- amorphous Ga-Zn oxide (Ga:Zn = 5:1), Ga atom (bonded to 4 O; 3.94 Å from the defect) at interstitial H (charge -1; as H on metal; nearest metals Zn at 1.7 Å, Ga at 1.7 Å, Zn at 3.1 Å, Ga at 3.2 Å and Zn at 3.2 Å): r2SCAN (remark: such values missed their lab check; a learned potential made the glass; usually not the lowest form at this charge; includes a lasting rearrangement of the glass) C_Q(⁷¹Ga) 15.7 MHz, electric-field-gradient (EFG) asymmetry η 0.46
- model SiOCH: methylated a-SiO₂, 2.8 Si-CH₃ nm⁻², 1.4 OH nm⁻², reaction Mo(C6H6)2 → Mo(C6H6)* + C6H6, 1.45 nm² supercell, gas pressure 10 Pa: transition-state theory on HSE06-D3(BJ)//r²SCAN+rVV10 (remark: r2SCAN+rVV10 missed its lab check on sticking probabilities; a lower path may exist; an upper limit; from a constrained structure, not a true saddle; one patch of a glass that a learned potential made; the slab may have a lower form; with estimated vibrations) log10 of the rate constant from the adsorbed state in s⁻¹ at 250 °C -1.7
- bare Mo(110), Cu atom (in C10H14CuO4; bonded to O and C, and to 3 Mo of the surface) of the adsorbed product of the step Cu(acac)2 → Cu(acac)* + acac*, coverage 0.89 per nm²: r²SCAN ΔSCF on r²SCAN+rVV10 geometries (remark: not checked against measurements; the product may have lower forms; less sure for a transition metal in a compound) core-level Cu 2p3/2 binding-energy shift (relative to Cu bonded to 2 O and 2 C in gaseous Cu(hfac)(vtms), after adding the adsorbate-free surface's work function) -2.33 eV, initial-state part of the Cu 2p3/2 shift (relative to Cu bonded to 2 O and 2 C in gaseous Cu(hfac)(vtms), after adding the adsorbate-free surface's work function) 0.16 eV, final-state (screening) part of the Cu 2p3/2 shift (relative to Cu bonded to 2 O and 2 C in gaseous Cu(hfac)(vtms), after adding the adsorbate-free surface's work function) -2.49 eV
- loss of CO from gas-phase Fe(C₄H₆)(CO)₃⁺ to form Fe(C₄H₆)(CO)₂⁺, ligand: butadiene: ωB97M-V//ωB97X-D3(BJ) (remark: not checked against measurements; far from the other functionals; the double hybrid and the other functionals disagree; a ground state's spin is unsure) energy change on dissociation at 0 K 0.95 eV
- (001)-oriented monoclinic HfO₂ on amorphous SiO₂, O atom (bonded to 1 H at 0.96 Å and 2 Hf at 2.10 to 2.15 Å; bonded to the added H; 0.5 Å into the monoclinic HfO2 from the interface) at interstitial H (charge +1; 0.4 Å into the amorphous SiO2 from the interface) in a stack: r²SCAN ΔSCF on HSE06 geometries (remark: atoms' shifts narrowly missed their lab check; one small model of the interface) shift in the oxygen 1s binding energy from its average in the interior of the monoclinic HfO₂ in the structure without the defect 2.08 eV
- gas-phase reaction Ir(acac)(COD) + SiH₄ → IrH(SiH₃)(acac)(COD), acac: acetylacetonate, cod: 1,5-cyclooctadiene: ωB97X-D3(BJ) Si–H distance in the product (broken bond) 2.65 Å, Mayer bond order (MBO) of the cleaved Si–H bond in the product 0.07, length of the newly formed Ir–Si bond in the product 2.35 Å, Mayer bond index for the Ir-Si bond formed in the product 0.93, length of the newly formed Ir–H bond in the product 1.57 Å, Mayer bond index for the Ir-H bond formed in the product 0.85
- substrate-free HfO₂ film with a thickness of 6 cation layers, cut parallel to the (100) plane of the polar Pca21 crystal, polar c axis, coverage of 1 H₂O per 25 Å² on each face: r²SCAN+rVV10 (remark: not checked against measurements) separation of cation layers 1 and 2 (layer 1 outermost, mean of the two faces) 2.614 Å, separation of cation layers 2 and 3 (layer 1 outermost, mean of the two faces) 2.623 Å, separation of cation layers 3 and 4 (layer 1 outermost, mean of the two faces) 2.620 Å
- MgO [Fm-3m], C on O's site, charge 0, spin 1, about D3d symmetry, nucleus: O with 6 Mg at 2.10 Å, 5.95 Å from the atom with the most spin, mean of 6 alike: r²SCAN on HSE06 geometries (remark: in a test radical the isotropic part was over 25% off the all-electron value) ¹⁷O hyperfine coupling (Axx + Ayy + Azz)/3 -0.35 MHz, A_dip(¹⁷O) (A∥ = A_iso + 2A_dip) -0.19 MHz
- 3C-SiC [F-43m], Br on C's site, charge +3, no free-carrier scattering, 1e20 defects/cm³, 300 K, relaxation-time approximation: r²SCAN + T-matrix and Boltzmann transport (remark: this method missed its lab check on dopants that give free carriers; the defect's scattering is probably a little low; may not be converged in the phonon mesh) frequency up to which the spectral thermal conductivity integrates to 50% of κ_lat 1.9 THz, phonon mean free path at 50% cumulative thermal conductivity 2800 nm
- bare Ru(0001) surface, tricarbonyl(trimethylenemethane)ruthenium adsorbed on a full inhibitor layer of methanethiol (bound by MeSH → CH3S* + ½ H2; 6.3 per nm²), 1.57 nm² supercell: transition-state theory on r²SCAN+rVV10 (remark: not checked against measurements; with estimated vibrations) 150 °C rate constant for desorption as the intact molecule, as log10(k/s⁻¹) 12.2
- amorphous In-Zn oxide (In:Zn = 1:3), O atom (of a hydroxyl; neighbours Zn at 1.95 Å (which has 4 O), In at 2.21 Å (6 O), In at 2.21 Å (5 O); H at 1.060 Å; 1.06 Å from the defect) at interstitial H (charge -1; as a hydroxyl; nearest metals Zn at 2.2 Å, In at 2.4 Å, Zn at 2.5 Å, In at 2.6 Å and Zn at 2.6 Å): HSE06 on r²SCAN geometries (remark: such values missed their lab check; a learned potential made the glass; it may ionize in a larger cell; metals trap two of the electrons, and in HSE06 such forms are almost never as stable as charge +1; includes a lasting rearrangement of the glass; the sign means little, as η is near 1) oxygen-17 quadrupolar coupling C_Q 2.01 MHz, electric-field-gradient (EFG) asymmetry η 0.92
- AlN(0001), with NH2 on three in four of the top Al atoms and NH3 on the rest, reaction N-H* + MoO2Cl2 → N-MoO2Cl* + HCl, 1.00 nm² cell: rev-vdW-DF2//r²SCAN+rVV10 (remark: not checked against measurements; other bonds change too; the adsorbed by-product has given its proton to another atom; the polar slab has an unscreened field) reaction energy to the adsorbed products, relative to the separated reactants -1.02 eV, energy required to desorb the gaseous product 0.84 eV
- W [Im-3m], in shear on (110) along [1-10], other stresses relaxed: RPBE (remark: the same calculation in r2SCAN missed its lab check) theoretical shear strength at the first true-stress peak 17.9 GPa
- organosilicate glass (SiCOH) with CH2 as a quarter of its bridges (modelled as Si32C16O48H32), one CO molecule, at one cell's lowest site, centred 3.26 Å from the nearest atom of the undisturbed glass, closest contact O to H 3.07 Å: r²SCAN on r²SCAN+rVV10 geometries (remark: not checked against measurements; the glass is a bond-switching model) incorporation energy E_inc (free-gas reference, negative means bound) -0.10 eV
- the gas-phase dissociative electron attachment e⁻ + CH3CF=CH2 → CH2=CF + CH3⁻, parent molecule: 2-fluoropropene: B2GP-PLYP-D3(BJ)//ωB97X-D3(BJ) (remark: not checked against measurements) thermochemical threshold at 0 K 4.53 eV
- gaseous MoH(CO), name: carbonylhydridomolybdenum: ωB97M-V without VV10//ωB97X-D3(BJ) electric dipole moment 2.89 D
- InGaZnO₄ (IGZO) [P2/m, no. 10], N interstitial defect, ordered cations, ground-state configuration in each charge state: HSE06 (remark: not checked against measurements) relaxation volume ΔV_rel of the 0 charge state 12.3 Å³
- reaction BN(C(CH3)(NCH(CH3)2))(CH(CH3)2)* → iPr-amd* + B* on Cu(111), iPr-amd: N,N'-diisopropylacetamidinate: rev-vdW-DF2 (remark: not checked against measurements) reaction energy relative to isolated adsorbed species, without coadsorbate interactions 2.03 eV
- clean CoSi₂(111) with the surface stacking sequence Si/Co/Si, N atom (bonded to 2 C and Zr) of intact adsorbed Zr(NMe2)4, coverage = 0.91/nm2: PBEsol ΔSCF on r²SCAN+rVV10 geometries (remark: not checked against measurements; the hole is probably overscreened in this small cell) shift in nitrogen 1s binding energy from that of nitrogen bonded to 2 C and Zr in gaseous tetrakis(dimethylamino)zirconium, after addition of the adsorbate-free surface's work function 0.45 eV
- amorphous In-Ga-Zn-O (In:Ga:Zn = 3:1:2), Ga atom (bonded to 4 O at 1.84 to 1.88 Å), undefected host, quenched structure no. 3: r2SCAN (remark: such values missed their lab check; a learned potential made the glass) C_Q(⁷¹Ga) 14.3 MHz, electric-field-gradient (EFG) asymmetry η 0.81
- the gas-phase dissociative ionization e⁻ + Mg(OMe)2 → Mg(OMe) + OCH3⁺ (rearranged) + 2 e⁻: PBE0-D3(BJ)//ωB97X-D3(BJ) (remark: not checked against measurements) thermochemical threshold at 0 K 11.11 eV
- gamma′-tetranickel nitride: optB88-vdW//rev-vdW-DF2 (remark: not checked against measurements) formation enthalpy 0.06 eV atom⁻¹
- reaction IrH(PF3)4(g) + 1/16 chd(g) → Ir(s) + 4 PF3(g) + 3/8 CH4(g), chd: 1,3-cyclohexadiene: r²SCAN+rVV10//rev-vdW-DF2 (remark: this method missed its lab check, putting depositions too far uphill) E_elec(products) − E_elec(reactants) 2.58 eV, ΔG at 200 °C with each gas at 1 bar -0.14 eV, ΔG at 300 °C with each gas at 1 bar -0.67 eV, ΔG at 400 °C with each gas at 1 bar -1.18 eV
- reaction Rh(C2H4)2(Cp)* → Rh(C2H4)2* + (Cp)* on Si-terminated MnP-type RhSi(011) (axes b < a < c): r²SCAN+rVV10//rev-vdW-DF2 (remark: the same calculation in rev-vdW-DF2 missed its lab check; DFT didn't follow the whole path; the saddle is mainly another motion than the bond's breaking) energy barrier for the surface reaction from the adsorbed initial state 0.65 eV, transition-state level on the energy profile, with the gas-phase reactant as zero -0.47 eV